Formula, Space group, Case, Theory, Hole effective mass mh* harmonically averaged over directions [m_e]
In5GaTe2Se4, Cm, "sheet, 1 layer", PBE+D3(BJ), 0.244